Relaxed structures from a DFT study of an N vacancy near the interface of pseudomorphic Al0.5Ga0.5N on GaN(0001)

They can include metastable forms and reference structures, such as a clean host or a free molecule. Learned potentials proposed many of the starting structures, and made any amorphous part.

A periodic cell (Al80Ga240N319, net moment 1 μB), relaxed in HSE06:
639
Lattice="12.7344 11.0283 0 -12.7344 11.0283 0 0 0 25.6158" pbc="T T T"
N 1.518 4.634 0.617
N 0 1.841 0.723
N -4.789 4.596 0.679
N -1.615 4.602 0.714
N 6.348 7.336 0.693
N -6.376 7.357 0.681
N -3.191 7.358 0.721
N -0.02 7.366 0.669
N 3.182 7.35 0.723
N -11.139 10.132 0.737
N -7.966 10.121 0.683
N -4.777 10.114 0.725
N -1.6 10.115 0.679
N 1.592 10.111 0.724
N 4.77 10.105 0.682
N 7.954 10.104 0.729
N 11.137 10.11 0.683
N -9.557 12.905 0.705
N -6.365 12.869 0.726
N -3.187 12.87 0.682
N 0.002 12.87 0.726
N 3.18 12.866 0.681
N 6.366 12.867 0.726
N 9.543 12.863 0.681
N -4.79 15.621 0.684
N -1.593 15.629 0.728
N 1.587 15.627 0.682
N 4.772 15.628 0.726
N -3.188 18.381 0.729
N -0.003 18.389 0.686
N 3.182 18.39 0.728
N 4.737 4.577 0.756
Ga -3.203 3.673 1.331
Ga -0.024 3.685 1.326
Ga -4.787 6.433 1.332
Ga -1.597 6.44 1.338
Ga 1.567 6.449 1.311
Ga -6.376 9.194 1.335
Ga -3.183 9.197 1.346
Ga -0.012 9.195 1.331
Ga 3.186 9.189 1.347
Ga 6.354 9.177 1.338
Ga 9.553 9.193 1.349
Ga -1.598 11.949 1.334
Ga 4.768 11.942 1.334
Ga 7.959 11.946 1.348
Ga 11.136 11.947 1.333
Ga -7.967 11.96 1.338
Ga -4.77 11.953 1.349
Ga 1.596 11.95 1.347
Ga -3.193 14.705 1.336
Ga 0.003 14.71 1.348
Ga 3.175 14.703 1.334
Ga 6.365 14.707 1.347
Ga -4.786 17.456 1.339
Ga 1.585 17.464 1.336
Ga 4.776 17.468 1.348
Ga -0.002 20.228 1.339
Ga 3.074 3.729 1.359
Ga 4.762 6.415 1.368
Ga -9.547 9.203 1.351
Ga -11.13 11.975 1.367
Ga -6.375 14.703 1.353
Ga -1.588 17.47 1.35
N -3.19 3.671 3.292
N -0.014 3.675 3.281
N 4.753 6.342 3.327
N -4.778 6.429 3.293
N -1.594 6.433 3.295
N 1.584 6.44 3.272
N -9.544 9.199 3.307
N -6.364 9.187 3.296
N -3.178 9.189 3.301
N -0.001 9.187 3.292
N 3.191 9.173 3.303
N 6.357 9.159 3.299
N 9.557 9.191 3.305
N -7.932 11.937 3.293
N -4.756 11.942 3.305
N -1.586 11.945 3.295
N 1.599 11.942 3.303
N 4.776 11.937 3.296
N 7.962 11.938 3.304
N 11.155 11.949 3.294
N -11.074 12.018 3.325
N -6.335 14.688 3.303
N -3.174 14.704 3.297
N 0.008 14.705 3.304
N 3.183 14.701 3.296
N 6.367 14.701 3.303
N -4.776 17.455 3.3
N -1.583 17.471 3.306
N 1.592 17.465 3.297
N 4.776 17.464 3.304
N 0.018 20.242 3.3
Ga 1.632 4.568 3.805
Ga 0.018 1.845 3.928
Ga -4.776 4.593 3.933
Ga -1.597 4.597 3.925
Ga -3.186 7.35 3.927
Ga -0.004 7.348 3.928
Ga 3.186 7.327 3.928
Ga 6.351 7.312 3.939
Ga -6.365 7.351 3.934
Ga -11.118 10.147 3.936
Ga -7.951 10.107 3.938
Ga -4.77 10.104 3.932
Ga -1.588 10.108 3.933
Ga 1.596 10.099 3.928
Ga 4.776 10.099 3.935
Ga 7.953 10.094 3.93
Ga 11.149 10.114 3.935
Ga -6.346 12.855 3.937
Ga -3.172 12.867 3.936
Ga 0.006 12.864 3.93
Ga 3.188 12.863 3.933
Ga 6.368 12.86 3.93
Ga 9.556 12.862 3.931
Ga -4.762 15.622 3.94
Ga -1.584 15.628 3.932
Ga 1.596 15.626 3.935
Ga 4.775 15.622 3.931
Ga -3.184 18.38 3.933
Ga 0.009 18.396 3.935
Ga 3.183 18.385 3.933
Ga 4.757 4.458 3.982
Ga -9.443 12.961 3.98
N 1.626 4.574 5.812
N 0.006 1.834 5.886
N -4.77 4.592 5.891
N -1.584 4.591 5.883
N 4.793 4.593 5.937
N -6.363 7.349 5.893
N -3.18 7.348 5.888
N 0.006 7.343 5.885
N 3.19 7.346 5.886
N 6.37 7.346 5.895
N -11.137 10.111 5.893
N -7.951 10.107 5.896
N -4.769 10.104 5.892
N -1.585 10.104 5.892
N 1.596 10.104 5.887
N 4.778 10.104 5.892
N 7.96 10.105 5.889
N 11.146 10.109 5.893
N -9.54 12.855 5.934
N -6.355 12.86 5.898
N -3.174 12.864 5.895
N 0.006 12.864 5.89
N 3.188 12.864 5.892
N 6.37 12.863 5.889
N 9.554 12.863 5.889
N -4.766 15.619 5.898
N -1.585 15.623 5.892
N 1.597 15.624 5.893
N 4.779 15.622 5.891
N -3.181 18.378 5.893
N 0.005 18.383 5.893
N 3.187 18.381 5.892
Ga -3.176 3.673 6.521
Ga 0.021 3.676 6.493
Ga 3.195 3.671 6.535
Ga -4.771 6.43 6.524
Ga -1.588 6.428 6.52
Ga 1.602 6.412 6.494
Ga 4.781 6.433 6.533
Ga -9.546 9.191 6.528
Ga -6.36 9.186 6.527
Ga -3.178 9.185 6.524
Ga 0.007 9.182 6.521
Ga 3.185 9.183 6.522
Ga 6.37 9.185 6.523
Ga 9.554 9.189 6.525
Ga -11.14 11.944 6.531
Ga -7.942 11.94 6.541
Ga -4.764 11.941 6.529
Ga -1.583 11.943 6.525
Ga 1.596 11.943 6.523
Ga 4.779 11.943 6.524
Ga 7.962 11.944 6.522
Ga 11.147 11.948 6.522
Ga -6.349 14.695 6.543
Ga -3.173 14.702 6.528
Ga 0.006 14.703 6.525
Ga 3.188 14.702 6.525
Ga 6.37 14.701 6.524
Ga -4.771 17.458 6.529
Ga -1.587 17.462 6.525
Ga 1.596 17.462 6.525
Ga 4.778 17.46 6.525
Ga 0.006 20.22 6.524
N -3.179 3.674 8.478
N 0.01 3.677 8.463
N 3.186 3.675 8.49
N -4.772 6.43 8.482
N -1.589 6.43 8.479
N 1.596 6.422 8.461
N 4.779 6.433 8.492
N -9.547 9.189 8.488
N -6.362 9.187 8.485
N -3.179 9.186 8.485
N 0.005 9.185 8.479
N 3.185 9.185 8.482
N 6.371 9.187 8.482
N 9.554 9.189 8.485
N -11.141 11.944 8.491
N -7.95 11.943 8.496
N -4.768 11.943 8.489
N -1.586 11.944 8.483
N 1.595 11.944 8.483
N 4.778 11.944 8.482
N 7.962 11.945 8.482
N 11.147 11.947 8.48
N -6.358 14.699 8.499
N -3.177 14.702 8.486
N 0.004 14.702 8.485
N 3.187 14.702 8.482
N 6.37 14.702 8.484
N -4.771 17.459 8.486
N -1.588 17.46 8.486
N 1.595 17.46 8.483
N 4.778 17.459 8.485
N 0.004 20.218 8.482
Ga 0.002 1.84 9.113
Ga -4.77 4.593 9.113
Ga -1.585 4.59 9.107
Ga 1.596 4.593 9.116
Ga 4.779 4.593 9.12
Ga -6.362 7.349 9.116
Ga -3.18 7.348 9.117
Ga 0.008 7.346 9.105
Ga 3.182 7.346 9.113
Ga 6.372 7.351 9.119
Ga -11.141 10.107 9.122
Ga -7.953 10.105 9.122
Ga -4.771 10.104 9.121
Ga -1.586 10.105 9.114
Ga 1.594 10.105 9.116
Ga 4.779 10.106 9.114
Ga 7.96 10.107 9.117
Ga 11.147 10.11 9.114
Ga -9.546 12.864 9.117
Ga -6.36 12.861 9.129
Ga -3.176 12.864 9.118
Ga 0.004 12.863 9.118
Ga 3.188 12.864 9.115
Ga 6.369 12.863 9.117
Ga 9.555 12.865 9.113
Ga -4.767 15.622 9.123
Ga -1.588 15.622 9.12
Ga 1.597 15.622 9.116
Ga 4.778 15.62 9.118
Ga -3.181 18.379 9.119
Ga 0.004 18.38 9.116
Ga 3.186 18.378 9.119
N -0.001 1.838 11.075
N -4.771 4.594 11.071
N -1.591 4.591 11.071
N 1.595 4.595 11.072
N 4.776 4.592 11.081
N -3.184 7.348 11.077
N 3.18 7.348 11.075
N -6.363 7.351 11.074
N 0.006 7.35 11.065
N 6.372 7.352 11.076
N -11.143 10.106 11.082
N -7.955 10.107 11.078
N -4.775 10.105 11.081
N -1.587 10.108 11.072
N 1.591 10.106 11.077
N 4.779 10.108 11.072
N 7.958 10.107 11.078
N 11.147 10.11 11.072
N -9.546 12.866 11.075
N -6.366 12.862 11.087
N -3.178 12.866 11.076
N 0 12.863 11.079
N 3.187 12.866 11.072
N 6.366 12.863 11.077
N 9.554 12.866 11.071
N -4.769 15.624 11.079
N -1.591 15.621 11.08
N 1.596 15.623 11.074
N 4.775 15.62 11.078
N -3.184 18.378 11.08
N 0.004 18.381 11.074
N 3.183 18.377 11.08
Ga -3.183 3.673 11.712
Ga 0.003 3.676 11.704
Ga 3.183 3.673 11.716
Ga -4.776 6.429 11.715
Ga -1.587 6.431 11.7
Ga 1.59 6.43 11.715
Ga 4.778 6.433 11.704
Ga -9.548 9.189 11.708
Ga -6.367 9.186 11.718
Ga -3.179 9.188 11.705
Ga 0 9.185 11.713
Ga 3.187 9.189 11.703
Ga 6.366 9.188 11.716
Ga 9.554 9.191 11.705
Ga -11.14 11.948 11.704
Ga -7.959 11.944 11.719
Ga -4.77 11.946 11.709
Ga -1.591 11.944 11.716
Ga 1.596 11.946 11.704
Ga 4.774 11.944 11.715
Ga 7.962 11.947 11.704
Ga 11.142 11.946 11.714
Ga -6.363 14.704 11.708
Ga -3.182 14.701 11.719
Ga 0.004 14.704 11.706
Ga 3.183 14.701 11.716
Ga 6.371 14.703 11.704
Ga -4.775 17.46 11.719
Ga -1.588 17.462 11.707
Ga 1.591 17.459 11.717
Ga 4.779 17.461 11.706
Ga -0.001 20.216 11.717
N -3.213 3.658 13.681
N 0.031 3.693 13.659
N 3.153 3.659 13.684
N -4.805 6.415 13.683
N -1.56 6.45 13.656
N 1.562 6.415 13.683
N 4.806 6.451 13.66
N -9.52 9.207 13.662
N -6.397 9.172 13.686
N -3.152 9.207 13.66
N -0.03 9.171 13.681
N 3.215 9.207 13.658
N 6.337 9.173 13.684
N 9.582 9.208 13.66
N -7.989 11.929 13.686
N -1.621 11.929 13.684
N 4.745 11.929 13.683
N 11.113 11.93 13.682
N -11.112 11.965 13.66
N -4.743 11.964 13.663
N 1.623 11.964 13.659
N 7.99 11.965 13.659
N -6.336 14.722 13.663
N -3.213 14.686 13.687
N 0.031 14.722 13.661
N 3.154 14.686 13.684
N 6.398 14.721 13.659
N -4.805 17.444 13.686
N 1.562 17.444 13.685
N -1.561 17.479 13.662
N 4.806 17.479 13.661
N -0.03 20.201 13.685
Ga 0.002 1.839 14.277
Al -4.776 4.594 14.263
Ga -1.589 4.596 14.276
Al 1.591 4.594 14.264
Ga 4.778 4.596 14.278
Al -6.368 7.351 14.265
Ga -3.181 7.353 14.276
Al -0.001 7.351 14.263
Ga 3.186 7.353 14.277
Al 6.366 7.352 14.265
Ga -11.14 10.111 14.279
Al -7.96 10.108 14.267
Ga -4.772 10.11 14.28
Al -1.592 10.108 14.264
Ga 1.595 10.11 14.276
Al 4.774 10.108 14.264
Ga 7.962 10.111 14.278
Al 11.141 10.109 14.265
Al -9.552 12.865 14.265
Ga -6.364 12.867 14.28
Al -3.184 12.865 14.267
Ga 0.003 12.867 14.279
Al 3.183 12.865 14.265
Ga 6.37 12.867 14.277
Al 9.55 12.865 14.263
Al -4.776 15.623 14.267
Ga -1.589 15.625 14.28
Al 1.591 15.623 14.266
Ga 4.778 15.624 14.278
Ga -3.181 18.382 14.28
Al -0.001 18.38 14.267
Ga 3.186 18.381 14.28
N 0.027 1.855 16.236
N -4.81 4.577 16.16
N -1.565 4.612 16.235
N 1.558 4.577 16.161
N 4.803 4.612 16.237
N -6.401 7.334 16.162
N -0.034 7.334 16.159
N 6.334 7.334 16.162
N -3.157 7.37 16.234
N 3.211 7.37 16.236
N -11.115 10.126 16.237
N -7.993 10.091 16.163
N -4.748 10.127 16.238
N -1.626 10.092 16.16
N 1.619 10.127 16.235
N 4.742 10.091 16.161
N 7.987 10.126 16.237
N 11.109 10.091 16.162
N -9.585 12.848 16.162
N -3.217 12.849 16.163
N 3.15 12.848 16.161
N 9.517 12.848 16.16
N -6.34 12.884 16.238
N 0.028 12.884 16.237
N 6.395 12.883 16.236
N -4.809 15.606 16.163
N -1.564 15.641 16.239
N 1.558 15.606 16.163
N 4.803 15.641 16.237
N -3.156 18.398 16.238
N -0.034 18.362 16.163
N 3.211 18.398 16.238
Ga -3.195 3.671 16.803
Al 0.003 3.68 16.799
Ga 3.173 3.672 16.804
Ga -4.786 6.428 16.804
Al -1.589 6.437 16.798
Ga 1.581 6.429 16.803
Al 4.779 6.437 16.8
Al -9.547 9.194 16.802
Ga -6.378 9.186 16.806
Al -3.18 9.194 16.8
Ga -0.011 9.186 16.803
Al 3.188 9.194 16.799
Ga 6.357 9.185 16.805
Al 9.555 9.194 16.802
Ga -7.969 11.943 16.806
Ga -1.602 11.943 16.805
Ga 4.765 11.942 16.805
Ga 11.131 11.942 16.804
Al -11.139 11.951 16.8
Al -4.772 11.952 16.802
Al 1.596 11.951 16.8
Al 7.962 11.951 16.8
Al -6.363 14.708 16.802
Ga -3.194 14.7 16.807
Al 0.004 14.708 16.802
Ga 3.173 14.7 16.805
Al 6.371 14.708 16.8
Ga -4.786 17.457 16.807
Al -1.588 17.466 16.803
Ga 1.581 17.457 16.807
Al 4.779 17.465 16.801
Ga -0.011 20.214 16.806
N 0.03 3.697 18.694
N -1.562 6.455 18.691
N 4.807 6.454 18.695
N -9.52 9.212 18.697
N -3.153 9.213 18.694
N 3.215 9.212 18.694
N 9.582 9.211 18.697
N -11.111 11.968 18.695
N -4.745 11.97 18.697
N 1.623 11.969 18.695
N 7.99 11.967 18.695
N -6.336 14.726 18.697
N 0.031 14.726 18.697
N 6.397 14.725 18.695
N -1.56 17.483 18.698
N 4.806 17.483 18.696
N -3.22 3.658 18.762
N 3.149 3.66 18.764
N -4.811 6.417 18.763
N 1.557 6.418 18.762
N -6.402 9.174 18.766
N -0.035 9.176 18.762
N 6.333 9.173 18.765
N -7.993 11.931 18.766
N -1.626 11.932 18.765
N 4.741 11.93 18.764
N 11.107 11.93 18.764
N -3.218 14.689 18.767
N 3.149 14.688 18.765
N -4.81 17.445 18.767
N 1.557 17.445 18.766
N -0.034 20.202 18.766
Ga 0.005 1.843 19.331
Al -4.785 4.594 19.331
Ga -1.589 4.602 19.328
Al 1.582 4.594 19.33
Ga 4.781 4.602 19.333
Al 6.358 7.35 19.335
Al -6.377 7.351 19.333
Ga -3.18 7.359 19.331
Al -0.011 7.352 19.328
Ga 3.191 7.359 19.331
Ga -11.137 10.116 19.336
Al -7.968 10.109 19.336
Ga -4.771 10.117 19.334
Al -1.601 10.109 19.331
Ga 1.597 10.116 19.332
Al 4.767 10.107 19.333
Ga 7.964 10.115 19.335
Al 11.134 10.107 19.334
Al -9.56 12.865 19.332
Ga -6.363 12.874 19.337
Al -3.192 12.866 19.334
Ga 0.006 12.873 19.334
Al 3.175 12.865 19.333
Ga 6.373 12.872 19.334
Al 9.541 12.864 19.332
Al -4.785 15.622 19.337
Ga -1.586 15.63 19.336
Al 1.583 15.622 19.334
Ga 4.78 15.63 19.334
Ga -3.178 18.386 19.337
Al -0.008 18.379 19.336
Ga 3.189 18.388 19.336
N -4.817 4.578 21.224
N 1.549 4.579 21.223
N -6.408 7.336 21.226
N -0.043 7.338 21.219
N 6.327 7.332 21.229
N -7.999 10.095 21.229
N -1.632 10.094 21.224
N 4.738 10.091 21.226
N 11.104 10.09 21.228
N -9.591 12.85 21.225
N -3.223 12.85 21.227
N 3.145 12.848 21.226
N 9.511 12.847 21.225
N -4.817 15.605 21.23
N 1.553 15.606 21.228
N -0.039 18.364 21.229
N 0.026 1.855 21.291
N -1.571 4.616 21.288
N 4.8 4.615 21.295
N -3.16 7.374 21.292
N 3.213 7.373 21.292
N -11.116 10.131 21.298
N -4.75 10.131 21.296
N 1.619 10.13 21.294
N 7.985 10.127 21.297
N -6.343 12.888 21.3
N 0.027 12.887 21.296
N 6.394 12.885 21.295
N -1.566 15.644 21.298
N 4.801 15.644 21.296
N -3.158 18.399 21.299
N 3.21 18.402 21.298
Ga 1.576 6.437 21.85
Ga -3.201 3.672 21.86
Al -0.007 3.679 21.852
Ga 3.167 3.674 21.858
Ga -4.791 6.43 21.862
Al -1.594 6.44 21.858
Al 4.776 6.436 21.868
Al -9.55 9.198 21.869
Ga -6.382 9.189 21.865
Al -3.183 9.197 21.863
Ga -0.015 9.19 21.859
Al 3.185 9.196 21.864
Ga 6.353 9.184 21.867
Al 9.552 9.194 21.867
Ga -7.976 11.947 21.869
Ga -1.606 11.946 21.863
Ga 4.762 11.943 21.864
Ga 11.128 11.943 21.863
Al -11.141 11.955 21.867
Al -4.775 11.954 21.866
Al 1.594 11.953 21.865
Al 7.96 11.951 21.866
Al -6.37 14.711 21.871
Ga -3.198 14.702 21.866
Al 0.001 14.71 21.867
Ga 3.17 14.701 21.864
Al 6.367 14.709 21.864
Ga -4.791 17.458 21.868
Al -1.59 17.468 21.868
Ga 1.578 17.459 21.866
Al 4.776 17.468 21.866
Ga -0.013 20.217 21.867
N 0.015 3.695 23.742
N -3.229 3.657 23.818
N 3.134 3.666 23.817
N -4.817 6.417 23.821
N 1.549 6.431 23.803
N 4.802 6.448 23.766
N -1.566 6.458 23.753
N -9.521 9.217 23.765
N -6.408 9.177 23.824
N -3.154 9.216 23.758
N -0.041 9.179 23.817
N 3.215 9.213 23.759
N 6.328 9.167 23.827
N 9.582 9.212 23.763
N -8.004 11.939 23.831
N -1.63 11.934 23.822
N 4.738 11.928 23.823
N 11.103 11.929 23.822
N -11.109 11.977 23.765
N -4.745 11.973 23.761
N 1.624 11.97 23.76
N 7.988 11.966 23.761
N -6.346 14.731 23.769
N -3.224 14.69 23.825
N 0.031 14.729 23.762
N 3.145 14.687 23.823
N 6.395 14.726 23.759
N -4.816 17.444 23.828
N 1.554 17.446 23.825
N -1.56 17.486 23.764
N 4.805 17.486 23.761
N -0.035 20.206 23.827
Ga -0.001 1.844 24.386
Al -4.788 4.596 24.395
Ga -1.6 4.602 24.379
Al 1.562 4.607 24.355
Ga 4.759 4.594 24.403
Al 6.354 7.345 24.406
Al -6.377 7.355 24.398
Ga -3.186 7.36 24.385
Al -0.014 7.359 24.387
Ga 3.183 7.357 24.386
Ga -11.14 10.123 24.398
Al -7.969 10.115 24.401
Ga -4.775 10.117 24.389
Al -1.601 10.113 24.396
Ga 1.593 10.115 24.387
Al 4.768 10.107 24.399
Ga 7.958 10.11 24.392
Al 11.135 10.11 24.4
Al -9.563 12.883 24.409
Ga -6.366 12.873 24.392
Al -3.191 12.869 24.399
Ga 0.002 12.873 24.389
Al 3.177 12.866 24.398
Ga 6.368 12.87 24.389
Al 9.541 12.865 24.397
Al -4.788 15.624 24.402
Ga -1.591 15.63 24.391
Al 1.584 15.625 24.399
Ga 4.775 15.63 24.389
Ga -3.183 18.385 24.392
Al -0.006 18.384 24.401
Ga 3.185 18.389 24.391
